First-principles data

CdHg₂Se₂Te (100) [Cmc2₁, orthorhombic], 6.6 Å thick film | HISS | valence band maximum below the vacuum level 6.28 eV
Pb₃Sn₂Se₄Te (112̄0) [R3m, rhombohedral], 6.5 Å thick film | DFT-LDA | valence band maximum below the vacuum level 4.80 eV
RbLi₂F₃ (100) [I4/mmm, tetragonal], 7.7 Å thick film | HSE | valence band maximum below the vacuum level 8.28 eV
MgCd2Hg2Te5 [Imm2], (010) surface, 6.9 Å film | optB88-vdW | valence band maximum below the vacuum level 5.25 eV
Mg₃WN₃ (001) [Cmcm, orthorhombic], 4.4 Å thick film | vdW-DF-cx | valence band maximum below the vacuum level 2.72 eV
KAuBr₃, slab model of the (100) surface, thickness t ≈ 11 Å (ordered-cell indices) | GGA-PBEsol | valence band maximum below the vacuum level 5.38 eV
In2AlP3 [Cmc21], (110) surface, 8.0 Å film | r2SCAN+rVV10 | valence band maximum below the vacuum level 5.78 eV
Mg₂HfO₄ (100) [C2/m, monoclinic], 5.3 Å thick film | r²SCAN | valence band maximum below the vacuum level 6.35 eV
ordered GaP₀.₅As₀.₅, slab model of the (010) surface, thickness ≈ 14 Å, indexed as {11-20} in the underlying hexagonal cell | DFT-LDA | valence band maximum below the vacuum level 5.06 eV
K₂TlPO₄ (100) [Imm2, orthorhombic], 5.7 Å thick film | r²SCAN | valence band maximum below the vacuum level 3.38 eV
Ba₄SbBr₅ (010) [C2/m, monoclinic], 4.9 Å thick film | HSE | valence band maximum below the vacuum level 4.15 eV
YI₃ (yttrium iodide), isolated sheet | HSE | valence band maximum below the vacuum level 7.30 eV